w-aluminium nitride, Hf–B complex (Hf_{Al}–B_{Al}), in the q = +1 charge state; r2SCAN (remark: such values missed their lab check, which had only other elements); initial-state ΔBE(Al 2p) vs. defect-free crystal (single atom at r = 2.6 Å from defect center) 0.59 eV; initial-state ΔBE(Al 2p) vs. defect-free crystal (single atom at r = 3.4 Å from defect center) 0.44 eV; initial-state Al 2p core-level binding energy shift relative to the pristine crystal, averaged over 2 atoms at 4.0 Å from the defect center (lower value of 2 inequivalent site types at that distance) 0.39 eV; Al 2p BE shift vs. defect-free bulk in the initial-state approximation (single atom 4.0 Å from the defect centre, higher-valued of 2 environments at this distance) 0.44 eV; initial-state ΔBE(Al 2p) vs. defect-free crystal (single atom at r = 4.5 Å from defect center) 0.30 eV